DFT results

formula, symmetry, system, functional, result, measured
MnHg2S3, I-4m2, +0.5% biaxial strain in the (100) plane, DFT (PBEsol), c lattice constant 17.28 angstrom; mass per unit volume 6.540 g/cc; mean NN distance 2.445 angstrom; shortest Mn–neighbor distance in the first coordination shell 2.354 angstrom; largest Mn–ligand distance in the first coordination shell 2.356 angstrom; perpendicular strain ε⊥ along the (100) normal -0.559 %, -
ZrSe2, -, sheet, DFT (PBEsol), mean NN distance 2.676 angstrom; thickness t measured between outermost atomic centres 3.161 angstrom; a 3.741 angstrom; average distance from the Zr site to its 6 nearest neighbors 2.676 angstrom, -
wurtzite lithium chloride, -, uniaxial [0001] strain of -0.8%, GW (G₀W₀@LDA), calculated band gap Eg 8.79 eV, "unstrained LiCl (Fm-3m): band gap = 9.5 eV (approximate, exciton absorption not clearly separated, optical absorption)"
GeSi2O6, C222, +3% axial strain along [001] at fixed cross-section, HSE06@PBE, calculated smallest valence-to-conduction band gap at the same k-point 6.533 eV, -